Simulation summary

At the r2SCAN level, W3Mo5 in Im-3m shows an a of 6.315 Å.

At the SevenNet-l3i5 (machine-learned potential) level, a neutral In vacancy in AgZnIn in P3m1 (27-atom cell, from the pure elements) shows an E_f of 0.25 eV.

At the r2SCAN level, rhombohedral SrCaNI in R-3m shows a formation enthalpy of -1.39 eV/atom.

According to PBEsol+DMFT, tetragonal Rh8Pd in I4/mmm has a largest local d moment surviving at long times in the paramagnet of 0.157 μB, a max. instantaneous d moment of 1.326 μB and a QP mass enhancement of 1.243.

According to PBEsol, the tetragonal Hf2TiNi(110) surface in P4/mmm (t_film = 4.4 Å) has a γ_surf of 1.73 J/m2.

At the PBEsol level, ruthenium incorporated on the rhodium sublattice (Ru_Rh) in rhombohedral Sr3InRhO6 in R-3c (site fraction 1/4) shows a substitutional energy of 0.48 eV.

At the PBEsol level, the (001) surface of Rh4Pt in I4/m (7.6 Å film) shows a γ_surf of 2.74 J/m2.

At the HSE06 level, a (001) film of HfTi2VO8 (slab thickness of about 10 Å, indexed in the ordered cell, O atoms nearest the surface replaced with S) shows a magnetic moment of 0.11 μB/atom.

At the PET-MAD-S 1.6 (machine-learned potential) level, Pd2GeSi in P4mm shows a bulk modulus K of 126 GPa.

At the SevenNet-l3i5 (machine-learned potential) level, the (100) surface of Sr2CaZn9 in C2/m (4.5 Å film) shows a γ_surf of 0.40 J/m2.

At the SevenNet-l3i5 (machine-learned potential) level, orthorhombic SrPtZn in Pnma shows a G_Hill of 19.71 GPa, an E_VRH of 53.95 GPa, a Hill-averaged Poisson ratio of 0.368, an aggregate compressional wave velocity V_P of 3.311 km/s, a S-wave velocity of the polycrystalline material of 1.512 km/s and a θ_D from the mean sound velocity of 180.1 K.

According to HSE06, a (11-20) film of RuB (thickness ≈ 7 Å, Os substituted for the outermost Ru) has an electronic density of states near the Fermi level (within about 0.2 eV) of 0.397 states/eV per atom.

According to r2SCAN, the (110) surface of Sn4BiTe5 in I4/m (14.1 Å film) (remark: doubtful) has an electronic density of states near the Fermi level (within about 0.2 eV) of 0.439 states/eV per atom.

According to HSE12s, the monoclinic Sr3Ir2Ga4(010) surface in C2/m (t_film = 6.7 Å) has an E_vac − E_F of 3.15 eV.

At the PBEsol level, niobium incorporated on the tantalum sublattice (Nb_Ta) (site 2 of 2) in orthorhombic ZrTiTa2Si8 in Pmm2 (site fraction 1/8) shows an electronic density of states near the Fermi level (within about 0.4 eV) of 0.406 states/eV per atom.

According to r2SCAN, monoclinic UCuO4 in P2_1/c has an electronic density of states near the Fermi level (within about 0.4 eV) of 0.399 states/eV per atom.

According to PBEsol, barium incorporated on the potassium sublattice (Ba_K) in cubic KYRuH6 in F-43m (site fraction 1/8) has a substitutional energy of -0.31 eV.

At the HSE06 level, the cubic LuPo(110) surface in Fm-3m (t_film = 6.5 Å) shows a computed band gap E_g of 0.00 eV.

According to vdW-DF, calcium incorporated on the strontium sublattice (Ca_Sr) in tetragonal SrNi2Si2N in I4/mmm (site fraction 1/5) (remark: doubtful: it includes the strain energy of another functional's geometry) has a substitutional energy of 0.10 eV.

According to r2SCAN, the neutral copper interstitial (Cu_i) in orthorhombic RbCa2Cl5 in Immm (32 atoms per supercell) has a total magnetic moment per cell of 1 μB and a largest local magnetic moment (spin contribution) of 0.121 μB.

According to r2SCAN, a neutral missing titanium atom (v_Ti) (site 2 of 3) in triclinic Ti5TaC5 in P-1 (33 atoms per supercell) has a mean outward NN displacement Δr around the defect of 0.069 Å and a maximum host-atom displacement Δr_max of 0.101 Å.

At the LDA level, the tetragonal V2Al3(100) surface in P4/m (t_film = 9.0 Å) (remark: doubtful: it includes the strain energy of another functional's geometry) shows a γ_surf of 2.38 J/m2.

According to r2SCAN, neutral antisite magnesium on the palladium sublattice (Mg_Pd) in trigonal Mg3Y3PtPd2 in P31m (54 atoms per supercell) has an electronic density of states near the Fermi level (within about 0.4 eV) of 0.697 states/eV per atom.

At the r2SCAN level, the monoclinic Pd4CuSn(010) surface in C2/m (t_film = 12.9 Å) (remark: doubtful) shows an electronic density of states near the Fermi level (within about 0.2 eV) of 0.386 states/eV per atom.

At the r²SCAN+SOC level, zinc incorporated on the silicon sublattice (Zn_Si) in tetragonal BaCuAlSi2 in I-4m2 (site fraction 1/10) (remark: doubtful: it includes the strain energy of another functional's geometry) shows a substitutional energy of 0.04 eV.

At the r²SCAN+rVV10 level, a neutral missing germanium atom (v_Ge) in orthorhombic Y2Zn3Ge in Fmmm (36-atom supercell, referenced to the pure elements) (remark: doubtful: it includes the strain energy of another functional's geometry) shows an E_f of 2.81 eV.

At the r2SCAN level, the monoclinic MgSnFeF6(100) surface in C2 (t_film = 10.5 Å) shows a magnetic moment of 0.44 μB/atom.

According to r2SCAN, the trigonal Ir2BiO6(11-20) surface in P-31m (t_film = 7.9 Å) (remark: not the ground state) has a ⟨d_NN⟩ of 1.960 Å, a slab thickness between the outermost nuclei of 7.196 Å and a smallest interatomic separation of 1.827 Å.

According to HSEsol, the monoclinic AgBS2(001) surface in C2/c (t_film = 4.6 Å) has a CBM depth below vacuum of 3.53 eV.

At the PBEsol level, selenium incorporated on the tellurium sublattice (Se_Te) in tetragonal ScPd5Te in P4/mmm (site fraction 1/4) shows a substitutional energy of 0.19 eV.

According to LDA, the (100) surface of U2Ni2Sn in P4/mbm (6.7 Å film) has an E_vac − E_F of 3.71 eV.

According to PBEsol, neutral antisite selenium on the tellurium sublattice (Se_Te) (site 1 of 3) in a sheet of InGa5Te3Se3 (36 atoms per supercell) has an ionization potential (IP) of 5.25 eV.